DFT-PBEsol gives a (001)-oriented tetragonal NaBH$_4$ surface [P4$_2$/nmc] (thickness t = 11.6 Å) a geometric slab thickness excluding atomic radii of 10.33 Å and a shortest interatomic contact of 1.231 Å.